According to PET-OMat-S (machine-learned potential), Hg5S2Te3 (I-4m2) (+2.25% shear strain between [001] and [110]) has a strain energy of 0.858 meV atom⁻¹ and a shear stress σ_s of 0.354 GPa.
At the PET-MAD-S 1.6 (machine-learned potential) level, Sn3Pb3C4Ge2 (Pmm2) (-3% uniaxial strain along [100]) shows a strain energy of 6.003 meV atom⁻¹ and an applied uniaxial stress (σ > 0 for tension) of -2.961 GPa.
According to PET-OMat-S (machine-learned potential), Ta6Mo (I4/mmm) (-3% biaxial strain in the (110) plane) has a strain energy of 22.24 meV atom⁻¹ and a mean in-plane stress σ_∥ (positive = tensile) of -7.267 GPa.
According to r2SCAN, Cd5Hg3Se6Te2 (R3m) (+1.5% uniaxial strain along [1-100], other dimensions held) has a strain energy of 1.460 meV atom⁻¹ and an applied uniaxial stress (σ > 0 for tension) of 1.030 GPa.
According to PET-OMAD-S (machine-learned potential), Al3B3Sb4As2 (P3m1) (-0.8% biaxial strain in the (0001) plane) has a strain energy of 1.163 meV atom⁻¹ and a mean in-plane stress σ_∥ (positive = tensile) of -1.106 GPa.
At the PBEsol level, AgF2H (R-3m) (+2% biaxial strain in the (0001) plane, other dimensions held) shows a strain energy of 1.727 meV atom⁻¹ and a mean in-plane stress σ_∥ (positive = tensile) of 1.598 GPa.
According to PET-OMat-S+D3(BJ) (machine-learned potential), palmierite-type Ba3Nb2O8 (-1% biaxial strain in the (0001) plane) has a strain energy of 1.026 meV atom⁻¹ and a mean in-plane stress σ_∥ (positive = tensile) of -0.944 GPa.
According to rigid-ion Morse (force field), Al2Ti2O7 (C2/c) (+2.25% uniaxial strain along [001], other dimensions held) has a strain energy of 4.465 meV atom⁻¹ and an applied uniaxial stress (σ > 0 for tension) of 5.204 GPa.
According to LDA, delafossite cuprous aluminate (R-3m) (+2% uniaxial strain along [0001], other dimensions held) has a strain energy of 7.108 meV atom⁻¹ and an applied uniaxial stress (σ > 0 for tension) of 11.90 GPa.
According to SevenNet-0 (machine-learned potential), ZrTiPd2 (P4/mmm) (-1.5% biaxial strain in the (001) plane, other dimensions held) has a strain energy of 7.422 meV atom⁻¹ and a mean in-plane stress σ_∥ (positive = tensile) of -4.675 GPa.
At the PET-OMat-S+D3(BJ) (machine-learned potential) level, Ti2Sn3S5Se5 (Cm) (+4.5% biaxial strain in the (001) plane) shows a strain energy of 30.58 meV atom⁻¹ and a mean in-plane stress σ_∥ (positive = tensile) of 4.667 GPa.
According to PET-OMat-S (machine-learned potential), AgTlVF6 (F-43m) (-1.5% biaxial strain in the (111) plane) has a strain energy of 0.836 meV atom⁻¹ and a mean in-plane stress σ_∥ (positive = tensile) of -0.456 GPa.